Calculated properties

We ran WC on K5Cl3Br2 (#166) and found that its orientationally averaged effective hole mass (harmonic average) is 1.874 m_0.